Computed values

With r2SCAN+rVV10, we obtain for monoclinic NbP$_{2}$Ta [Cm, No. 8] (remark: doubtful: it includes the strain energy of another functional's geometry) an E$_{form}$ of -1.05 eV per atom.
With DFT (PBEsol), we obtain for monoclinic Mg$_{2}$Sn$_{2}$Zn [P2/c, No. 13] an E$_{form}$ of -0.01 eV per atom.
With DFT (PBEsol), we obtain for tetragonal O$_{6}$PbSrTi$_{2}$ [P4mm, No. 99] (remark: doubtful: it includes the strain energy of another functional's geometry) an E$_{form}$ of -2.78 eV per atom.
With RPBE, we obtain for orthorhombic NbO$_{6}$Pb$_{2}$Sb [Amm2, No. 38] (remark: doubtful: it includes the strain energy of another functional's geometry) an E$_{form}$ of -1.55 eV per atom.
Calculations on trigonal Al$_{4}$As$_{2}$PSb [P3m1, No. 156] with vdW-DF-cx (remark: doubtful: it includes the strain energy of another functional's geometry) yield an E$_{form}$ of -0.37 eV per atom.
With SevenNet-l3i5+D3(BJ) (machine-learned potential), we obtain for orthorhombic Ge$_{2}$O$_{8}$SiZr [Immm, No. 71] an E$_{form}$ of -2.25 eV per atom.
With DFT (PBEsol), we obtain for orthorhombic NbO$_{6}$PPb$_{2}$ [Pmm2, No. 25] an E$_{form}$ of -1.77 eV per atom.
With DFT (PBE), we obtain for NiCuAl [Imm2] an E$_{form}$ of -0.35 eV per atom.
With DFT (PBE), we obtain for MgZn3S4 [Pmm2] an E$_{form}$ of -0.95 eV per atom.
With r2SCAN meta-GGA, we obtain for monoclinic Si$_{2}$VZr [P2$_{1}$/m, No. 11] (remark: doubtful: it includes the strain energy of another functional's geometry) an E$_{form}$ of -0.59 eV per atom.
With SevenNet-l3i5 (machine-learned potential), we obtain for Ni4GeSn [P-6m2] an E$_{form}$ of -0.20 eV per atom.
Calculations on rhombohedral As$_{2}$Ga$_{5}$P$_{3}$ [R3m, No. 160] with DFT (PBE) (remark: doubtful: it includes the strain energy of another functional's geometry) yield an E$_{form}$ of -0.37 eV per atom.
With DFT (PBEsol), we obtain for orthorhombic CoCu$_{3}$Fe$_{2}$Pt$_{2}$ [Pmm2, No. 25] an E$_{form}$ of -0.03 eV per atom.
As measured, GeS (orthorhombic, Pnma) has a formation enthalpy of -0.358 eV/atom. Calculations on rock salt GeS with PET-OMAD-S (machine-learned potential) yield an E$_{form}$ of -0.28 eV per atom.
With PBE+U, we obtain for rhombohedral Co$_{2}$F$_{9}$K$_{3}$Ni [R$\bar{3}$m, No. 166] an E$_{form}$ of -2.63 eV per atom.
With r2SCAN meta-GGA, we obtain for spinel FeIn$_{2}$S$_{4}$ (moments aligned ferromagnetically) (remark: doubtful: it includes the strain energy of another functional's geometry) an E$_{form}$ of -0.67 eV per atom.